A Ga atom (bonded to 5 O; 3.53 Å from the defect) at interstitial H (charge -1; as H on metal; nearest metals Ga at 1.7 Å, Ga at 1.8 Å, Ga at 2.6 Å, Ga at 3.2 Å and Ga at 3.4 Å) in amorphous Ga2O3 was studied in HSE06 on r2SCAN geometries (remark: such values missed their lab check; a learned potential made the glass; usually not the lowest form at this charge), where its ⁷¹Ga QCC (C_Q) equals 9.9 MHz.
Within HSE06 on r2SCAN geometries, a Ga atom (bonded to 4 O; 3.93 Å from the defect) at an O vacancy holding two H (charge 0; as two H on metals; the missing O was bonded to 1 Ga and 2 Zn; nearest metals Zn at 1.7 Å, Ga at 2.2 Å, Zn at 2.6 Å, Zn at 3.3 Å and Ga at 3.7 Å) in low-density a-InGaZnO4 model with ρ = 5.53 g·cm⁻³ (remark: such values missed their lab check; a learned potential made the glass; includes a lasting rearrangement of the glass) is found to have a ⁷¹Ga QCC (C_Q) of -19.5 MHz.
A Ga atom (bonded to 4 O; 2.65 Å from the defect) at an O vacancy (charge +2; the missing O was bonded to 3 Ga; nearest metals Ga at 2.1 Å, Ga at 2.6 Å, Ga at 2.7 Å, Ga at 3.1 Å and Ga at 3.4 Å) in amorphous In-Ga oxide (In:Ga = 1:5) was studied in HSE06 on r2SCAN geometries (remark: such values missed their lab check; a learned potential made the glass; includes a lasting rearrangement of the glass), where its ⁷¹Ga QCC (C_Q) equals 15.1 MHz.
Within LAK on r2SCAN geometries, a Ga atom (bonded to 5 O; 3.77 Å from the defect) at an O vacancy holding one H (charge -1; as H on metal; the missing O was bonded to 2 In, 1 Ga and 1 Zn; nearest metals In at 2.0 Å, In at 2.2 Å, Ga at 2.2 Å, Zn at 2.3 Å and Ga at 3.5 Å) in amorphous In-Ga-Zn oxide (In:Ga:Zn = 1:3:2) (remark: such values missed their lab check; a learned potential made the glass; metals trap two of the electrons, and in HSE06 such forms are almost never as stable as charge +1) is found to have a ⁷¹Ga QCC (C_Q) of 22.9 MHz.
Within LAK on r2SCAN geometries, a Ga atom (bonded to 4 O; 2.52 Å from the defect) at interstitial H (charge -1; as a hydroxyl; nearest metals Zn at 2.3 Å, Ga at 2.3 Å, Ga at 2.5 Å, Ga at 3.2 Å and Zn at 3.3 Å) in amorphous Ga-Zn oxide (Ga:Zn = 1:1) (remark: such values missed their lab check; a learned potential made the glass; it may ionize in a larger cell; metals trap two of the electrons, and in HSE06 such forms are almost never as stable as charge +1; includes a lasting rearrangement of the glass) is found to have a ⁷¹Ga QCC (C_Q) of 29.3 MHz.
Within r2SCAN meta-GGA, a Ga atom (bonded to 4 O; 3.52 Å from the defect) at an O vacancy (charge +2; the missing O was bonded to 3 Ga; nearest metals Ga at 2.0 Å, Ga at 2.1 Å, Ga at 2.2 Å, Ga at 2.9 Å and Ga at 3.5 Å) in amorphous InGaZnO_x (In/Ga/Zn molar ratio 1/4/1) (remark: such values missed their lab check; a learned potential made the glass; includes a lasting rearrangement of the glass) is found to have a ⁷¹Ga QCC (C_Q) of 15.1 MHz and an electric field gradient asymmetry parameter of 0.84.
A Ga atom (bonded to 4 O; 3.73 Å from the defect) at interstitial H (charge -1; as H on metal; nearest metals Zn at 1.8 Å, In at 1.9 Å, Zn at 2.8 Å, Ga at 3.0 Å and Zn at 3.2 Å) in amorphous InGaZnO_x (In/Ga/Zn molar ratio 1/2/1) was studied in r2SCAN meta-GGA (remark: such values missed their lab check; a learned potential made the glass; usually not the lowest form at this charge; includes a lasting rearrangement of the glass), where its ⁷¹Ga QCC (C_Q) equals 17.9 MHz and its electric field gradient asymmetry parameter equals 0.88.
Within HSE06 on r2SCAN geometries, a Ga atom (bonded to 4 O; 2.72 Å from the defect) at an O vacancy holding one H (charge +1; as H on metal; the missing O was bonded to 2 Ga and 1 Zn; nearest metals Ga at 1.8 Å, Zn at 1.9 Å, Ga at 2.6 Å, Ga at 2.7 Å and Ga at 3.7 Å) in amorphous InGaZnO_x (In/Ga/Zn molar ratio 2/1/1) (remark: such values missed their lab check; a learned potential made the glass) is found to have a ⁷¹Ga QCC (C_Q) of -17.2 MHz.
A Ga atom (bonded to 4 O; 3.78 Å from the defect) at an O vacancy holding two H (charge 0; as two H on metals; the missing O was bonded to 3 Ga; nearest metals Ga at 1.9 Å, Ga at 2.0 Å, Ga at 2.4 Å, Ga at 3.3 Å and Ga at 3.4 Å) in amorphous ternary oxide containing gallium and zinc in a mole ratio of 2 to 1 was studied in HSE06 on r2SCAN geometries (remark: such values missed their lab check; a learned potential made the glass), where its ⁷¹Ga QCC (C_Q) equals 29.3 MHz.
A Ga atom (bonded to 4 O at 1.79 to 1.83 Å) in amorphous ternary oxide containing indium and gallium in a mole ratio of 1 to 1 (melt-quench model no. 2, without defects) was studied in r2SCAN with semicore states (remark: such values missed their lab check; a learned potential made the glass), where its ⁷¹Ga QCC (C_Q) equals 12.9 MHz.